r2SCAN+rVV10 predicts that Y2S3 (yttrium sulfide) in No. 62 has a computed E_gap of 1.06 eV. When Y2S3 (monoclinic, P21/m) is measured, the band gap is 2.58 eV.